compound & symmetry & case & functional & electron affinity (EA) [eV] \\
\hline
2H-silicon carbide (10-10) & P63mc & film thickness: 16.1 Å, termination: H & HSE06@PBE & 1.99 \\
manganese disulfide & P-1 & two-dimensional crystal, thickness of 2 layers & r2SCAN+D3(BJ) & 5.32 \\
SnGe2SeTe2 (11-20) & P3m1 & d_slab = 4.2 Å & DFT (PBEsol) & 3.95 \\
Sr2PbO4-type cadmium orthostannate (010) & - & d_slab = 14.9 Å & DFT (LDA) & 5.82 \\